Computed values

GaBP2 [Cm] was studied in PET-MAD-S 1.6 (machine-learned potential), where its vL (polycrystal) equals 7.764 km/s, its shear sound speed (polycrystalline) equals 4.760 km/s and its θD from elastic constants equals 627.9 K.
In the lab, CsNO2 (Pm-3m) shows a formation enthalpy of -85 kcal/mol, or -0.921 eV/atom (298 K). CsNO2 [Amm2] was studied in LAK, where its ΔHf equals -1.03 eV per atom.
Within HSE06, Sr2CaIn3Bi6 [C2/m] is found to have a D(E) averaged from about 0.4 eV below to about 0.4 eV above EF of 0.393 states/eV per atom and a mixing energy relative to SrInBi2 and CaInBi2 in the P4/mmm structure of -0.365 meV/atom.
Within PBEsol0, Sc3GaN4 [Pmmm] ((010) in-plane biaxial strain of +1.6%) is found to have a calculated energy band gap of 2.17 eV.